bare (0001) face of ruthenium, reaction [C4H9S]* + Ru(PhEt)(Et-chd) → [C4H9S]Ru(PhEt)* + Et-chd (Ru(PhEt)(Et-chd) = (1-ethyl-1,4-cyclohexadiene)(ethylbenzene)ruthenium) at a full inhibitor layer of butanethiol (bound by BuSH → C4H9S* + ½ H2; 5.7 per nm²), less one molecule per cell,, slab cell with a surface area of 1.57 nm² by r²SCAN+rVV10 (remark: not checked against measurements; a structure isn't fully relaxed; from a constrained structure, not a true saddle; its electronic state is in doubt) -> transition-state energy (relative to the separated reactants) 4.40 eV, activation barrier (from the adsorbed state) 5.20 eV
Cl interstitial in amorphous Ga-Zn-O (Ga:Zn = 1:5), E$_{F}$ = E$_{CBM}$, with respect to ½Cl$_{2}$, site geometry at charge -1: chloride ion, d(Cl–Zn) = 2.33 and 2.59 Å by HSE06 (relaxed in HSE06) (remark: a learned potential made the glass; not checked against measurements; one site in one model) -> formation energy (charge -1) -1.58 eV
IrF$_{3}$⁻ + NH$_{2}$⁺ ion-pair channel of gas-phase IrF$_{3}$(NH$_{2}$) under electron impact by ωB97M-V//ωB97X-D3(BJ) (remark: not checked against measurements; a ground state's spin is unsure) -> thermochemical threshold energy at 0 K 11.20 eV
corundum (alumina), substitutional C on the Al site, charge +3, spin 1, about C1 symmetry, nucleus: Al with 6 O at 1.83 to 1.99 Å, 1.85 Å from the atom with the most spin by PBEsol on HSE06 geometries (remark: the isotropic part lacks core polarization) -> isotropic ²⁷Al hyperfine coupling a -10.7 MHz, axial ²⁷Al hyperfine coupling b (A∥ = a + 2b) 0.41 MHz
tetragonal (P42/nmc) HfO2 with Y on 6.25% of the cation sites and compensating vacancies on 1.56% of the O sites, clamped to the polar phase's (111) plane at +3% biaxial strain, in its own lowest orientation, one quasi-random Hf30Y2O63 cell by r²SCAN+rVV10 (remark: this method missed its lab check; the tetragonal cell is distorted, and is tetragonal only on average) -> mean static permittivity (at fixed strain) 27.7, static permittivity normal to the film (at fixed strain, with its fourfold axis at about 55° to the film's normal) 22.6, lowest principal static permittivity (at fixed strain) 19.1, middle principal static permittivity (at fixed strain) 27.3, highest principal static permittivity (at fixed strain) 36.6
fragmentation of gas-phase W(CO)$_{4}$(OH$_{2}$)⁺ to H$_{2}$O⁺ and neutral W(CO)$_{4}$ by ωB97M-V//ωB97X-D3(BJ) (remark: not checked against measurements; far from the other functionals) -> dissociation energy at 0 K 6.50 eV
V_O + 2 H near the a-HfO$_{2}$/a-InGa$_{3}$Zn$_{2}$O$_{8}$ interface, 2.0 Å from interface 1 on the amorphous HfO$_{2}$ side by TASK (remark: one site in one model; one charge is only metastable; the passivant doesn't stay bonded at the defect; includes a wider rearrangement of the stack; the same calculation in HSE06 missed its lab check) -> transition level above valence band of amorphous InGa3Zn2O8 (+4/+2) 2.85 eV
rutile tin dioxide [P4$_{2}$/mnm], substitutional N on the O site, charge state 0, 1 unpaired electron, defect density 1e20 cm⁻³, isotropic average by PBEsol (partly with r²SCAN force constants) + T-matrix and Boltzmann transport (remark: the same calculation in r2SCAN missed its lab check; leaves out scattering by the defect's spin or reorientation) -> reduction of the lattice thermal conductivity at 300 K 4.3 %, added thermal resistivity at 300 K 1.2 m K/kW
cubic scandium trialuminide [Pm$\bar{3}$m], one Ar atom captured by the Al monovacancy, 4 Sc and 8 Al around the argon atom by DFT-r2SCAN (remark: rough, from a coarse k-mesh) -> relaxation volume 17.9 Å³
the reaction SiH3N(CH3)2* → SiH2N(CH3)2* + H* on Ni-terminated δ-Ni2Si(100) (axes b < a < c) precovered with 1.3 iPr-amd per nm², 1.57 nm² cell, iPr-amd: N,N'-diisopropylacetamidinate by rev-vdW-DF2 (remark: this method missed its lab check on clean surfaces' barriers; the layer rearranges into a higher form than its reference, and a lower one may exist) -> energy of the transition state relative to the gas-phase reactant -1.47 eV
the aqueous cleavage of the Si-N bond of Si(NHSiH3)2F-NHSiH3 (a cluster model of silicon nitride) by water (helped by H2SO4), 3 further explicit waters, etchant at 1 mol/L, its parts already together, associative path by ωB97M-V/SMD//B3LYP-D4 (remark: this method missed its lab check; no saddle was found, so a constrained structure stands in for it) -> Gibbs energy of the first transition state relative to the separated reactants (Si-O forms, 25 °C) 44.7 kJ/mol
aqueous oxidation of the Ge-Ge bond of GeH2(GeH3)-GeH3 (a cluster model of germanium) by H2O2 with H3O⁺, 3 additional explicit water molecules, 1 M preassociated etchant, single-step oxidation by LC-ωPBE-D3(BJ)/SMD//B3LYP-D4 (remark: this method missed its lab check; the change with temperature is unreliable; ωB97M-V's barriers for Ge and SiGe are far above those from measured etch rates) -> log10 of the Eyring rate per bond in s⁻¹ (80 °C, 1 mol/L of preassociated etchant) -14.2
SiH$_{2}$F$_{2}$ on Si-terminated NiSi$_{2}$(111) by rev-vdW-DF2 -> zero-point energy change on adsorption 0.02 eV, net Bader charge on the adsorbate -0.05 e, work function change on adsorption (one adsorbate per 1.15 nm²) 0.30 eV, highest harmonic wavenumber of the adsorbate 2215 cm-1
Rh [Fm-3m], under a constant hydrostatic pressure of 8 GPa, in tension along [111], other stresses relaxed, stress and strain counted from the hydrostatic state by DFT-r2SCAN (remark: not checked against measurements; run without spin, though a magnetic state lies lower at the highest stress; in r2SCAN an instability sets in before the peak) -> ideal tensile strength (first peak of the true stress) 46.8 GPa, engineering tensile strain at the peak stress 22.5 %
aqueous [SeO$_{2}$(OH)]⁻ ion, S = 0 state in trigonal-pyramidal geometry by ωB97M-V/SMD//B3LYP-D4 with no outer waters -> lowest Wiberg bond order from Se to oxo 1.09, highest Wiberg bond order from Se to oxo 1.10, Wiberg bond order from Se to hydroxide 0.64
O vacancy near the interface of orthorhombic Hf$_{0.5}$Zr$_{0.5}$O$_{2}$(100) on amorphous SiO$_{2}$, 0.6 Å from interface 1 in a-SiO$_{2}$, coordinated by 1 Hf and 1 Si by TASK (remark: one site in one model; shallow levels aren't counted; includes a wider rearrangement of the stack) -> stable charge with the Fermi level at the VBM of orthorhombic Hf0.5Zr0.5O2 2 e, stable charge with the Fermi level at the CBM of orthorhombic Hf0.5Zr0.5O2 0.00 e
amorphous WO$_{3}$ surface bearing 4.1 OH groups per square nanometer, a model of the native oxide on W metal, reaction O-H* + Ru(EtCp)2 → O-Ru(EtCp)* + EtCpH (Ru(EtCp)2 = bis(ethylcyclopentadienyl)ruthenium) at a full inhibitor layer of butylphosphonic acid (bound by BuPO3H2 + OH* → PC4H10O3* + H2O; 1.4 per nm²), slab cell with a surface area of 1.46 nm² by optB88-vdW//r²SCAN+rVV10 (remark: not checked against measurements; from a constrained structure, not a true saddle; one patch of a glass that a learned potential made) -> transition-state energy (relative to the separated reactants) -0.15 eV, shift of the transition-state energy by the inhibitor (inhibited less uninhibited surface, each at its best site) 0.23 eV
hexagonal lanthanum oxide [P$\bar{3}$m1], substitutional Ti on the La site, lowest formation energy configuration for each q by DFT-r2SCAN (remark: not checked against measurements) -> relaxation volume (charge +2, Fermi level at the valence band top) 1.1 Å³, relaxation volume (charge +2, Fermi level at the conduction band bottom) 1.7 Å³
(OH + H)/Ge(100)-(2×1) with one pair on every dimer and all pairs oriented alike along the row, band of the antisymmetric Hf-N stretch of N bonded to two C and Hf (mixed with the rock of CH3 bonded to N; skeletal bend at N bonded to two C and Hf; one mode per cell) at the reacting site after the step O-H* + Hf(NEtMe)4 → O-Hf(NEtMe)3* + HNEtMe, A$_{cell}$ = 1.3 nm² by r²SCAN+rVV10 (remark: the product may have lower forms) -> mean length of the stretching bonds 2.050 Å, Cartesian force constant between the bond's two atoms (along the bond) 16.7 eV/Å², share of the named motion in the band 37 %
one Ag adatom on free-standing monolayer 1H-MoS$_{2}$ with two S vacancies, one per face at the closest possible separation, under 2% biaxial tensile strain by rev-vdW-DF2 on r²SCAN+rVV10 geometries (remark: the same calculation in r2SCAN+rVV10 missed its lab check) -> binding energy (at its deepest site, against the free atom, positive if bound) 2.34 eV, energy relative to the free atom (at the transition state for passing through) 0.53 eV, energy relative to an adatom on the pristine sheet (at its deepest site) -1.78 eV, energy relative to an adatom on the pristine sheet (at the transition state for passing through) 1.09 eV
4H-SiC [P63mc], interstitial Mo, 4H polytype, neutral, 1e20 defects/cm³ by HSE06 (partly with r²SCAN force constants) + T-matrix and Boltzmann transport (remark: the same calculation in r2SCAN missed its lab check; from a small supercell, whose images affect the defect strongly) -> mean phonon-defect scattering rate from the force-constant change alone (2 THz) 0.16 ns⁻¹, mean phonon-defect scattering rate from the force-constant change alone (3 THz) 0.86 ns⁻¹, mean phonon-defect scattering rate from the force-constant change alone (4 THz) 3.0 ns⁻¹, mean phonon-defect scattering rate from the force-constant change alone (6 THz) 29 ns⁻¹, mean phonon-defect scattering rate from the force-constant change alone (8 THz) 150 ns⁻¹, mean phonon-defect scattering rate from the force-constant change alone (12 THz) 190 ns⁻¹
monoclinic HfO2 [P21/c], interstitial Ru, net spin 1 μB at charge +3 and 2 μB at charge +2 by DD-r²SCAN + one-dimensional multiphonon theory with HSE06 coupling (remark: a lower electronic state was found; the spin is unsure; the host also self-traps holes; the repulsion is overstated; depends on where the coupling is taken; such values missed their lab check badly, and real capture can be far faster) -> direct multiphonon capture cross-section at 300 K (hole capture at charge +2) 1.3e-22 cm²
substrate-free TiO$_{2}$ film (tetragonal rutile, P42/mnm) with (001) orientation and 10 layers of cations, 2×2 slab, coverage of 2 H$_{2}$O per 84 Å² on each face by LDA on r²SCAN+rVV10 geometries (remark: not checked against measurements; these methods wrongly put other TiO2 phases below rutile) -> energy relative to the bulk rutile (P42/mnm) phase and free H2O at 0 K 261.5 meV per cation
a-In-Ga-Zn-O (In:Ga:Zn = 2:3:1) containing an O_i defect, charge 0, as a peroxide ion, with O bonded to Ga at 2.06 Å, Ga at 2.24 Å, In at 2.28 Å, and O bonded to In at 2.19 Å, In at 2.45 Å by DFT-r2SCAN (remark: a learned potential made the glass) -> O-O bond length 1.480 Å, highest harmonic wavenumber of the defect's atoms, with the host held 848 cm-1, mean Bader charge of that O -0.70 e
the aqueous cleavage of the Si-O bond of Si(NHSiH3)2(OH)-OSiH3 (a cluster model of silicon oxynitride) by water (helped by H3PO4), 3 further explicit waters, etchant at 1 mol/L, associative path by PBE0-D3(BJ)/SMD//B3LYP-D4 (remark: this method missed its lab check) -> Gibbs energy of the product complex relative to the separated reactants (25 °C) 27.9 kJ/mol
polar o-phase (Pca21) Hf$_{0.5}$Zr$_{0.5}$O$_{2}$ (111) film with 3 layers of metal ions and vacuum on both sides, c as the polar axis, Hf and Zr alternating plane by plane, 1 by 2 supercell of area 91 Å² with 1 O²⁻ shifted to its positive face from its negative face by r²SCAN+rVV10 (remark: not checked against measurements) -> surface stress along the cell's 7.14 Å edge (positive if tensile) 4.10 N/m, surface stress perpendicular to the cell's 7.14 Å edge (positive if tensile) 3.52 N/m, magnitude of the shear surface stress along the cell's 7.14 Å edge 0.70 N/m
oxygen substituting for nitrogen at the 180-degree domain wall on (21$\bar{3}$0) in wurtzite AlN, IDB*, 1 kink/2½ cells, kinks shift with the DW step, ε$_{biaxial}$ = +2% ⊥ polar axis, q = +1, 1 defect/82 Å² of DW by r²SCAN+rVV10 (remark: not checked against measurements; uncorrected for its images' field, which can attract the wall) -> barrier for the wall to step through the defect (easier direction) 0.679 eV, barrier for the wall to step through the defect (harder direction) 0.680 eV, highest overall climb for the wall to pass the defect (easier direction) 0.956 eV, highest overall climb for the wall to pass the defect (harder direction) 1.011 eV
monoclinic gallium oxide, native O interstitial, q = -2 by DFT-r2SCAN -> Bader charge of O (one atom 0.0 Å from the defect's centre) -1.34 e, Bader charge of Ga (one atom 2.0 Å from the defect's centre) 1.93 e, Bader charge of Ga (mean over 3 atoms 2.1 Å from the defect's centre) 1.95 e, Bader charge of O (mean over 3 atoms 2.4 Å from the defect's centre) -1.29 e, Bader charge of O (mean over 2 atoms 2.7 Å from the defect's centre) -1.31 e, Bader charge of O (mean over 2 atoms 2.8 Å from the defect's centre) -1.30 e
aqueous-phase scission of the germanium–silicon bond in Ge(SiH$_{3}$)$_{3}$-SiH$_{3}$ (a molecular model for SiGe) by HF, extra explicit H2O: 3, etchant: 1 mol/L, pathway: direct, no adduct by LC-ωPBE-D3(BJ)/SMD//B3LYP-D4 (remark: this method missed its lab check; the change with temperature is unreliable; ωB97M-V's barriers for Ge and SiGe are far above those from measured etch rates) -> log10 of the Eyring rate per bond in s⁻¹ (80 °C, 1 mol/L of etchant) -20.1
dissociative electron capture by gaseous MoHF$_{3}$ to give MoF$_{3}$ + H⁻ by PBE0-D3(BJ)//ωB97X-D3(BJ) (remark: not checked against measurements) -> thermochemical threshold energy at 0 K 1.78 eV
hexagonal LuRu$_{3}$B$_{2}$ [P6/mmm], geometry optimized at the r²SCAN level by r²SCAN + Boltzmann transport with a constant mean free path (remark: this method missed its lab check; the bands' parts of the mean Hall coefficient nearly cancel, so unequal scattering could change even its sign) -> apparent carrier density from the size of the mean Hall coefficient at 295 K 9.64 ×10²² cm⁻³, Hall mobility at 295 K per nm of mean free path 0.581 cm²/(V s)
aluminum nitride [P6$_{3}$mc], ordered alloy with C substituting for 1 of 8 N atoms, wurtzite structure, neutral Al8N7C cell of symmetry Cm, in shear on (10-10) along [-12-10], other stresses relaxed by HSE06 on r²SCAN geometries (remark: not checked against measurements; the cell distorts with no load, and only one orientation of that was followed; earlier instabilities weren't tested) -> ideal shear strength (estimated at r2SCAN's peak strain) 17.0 GPa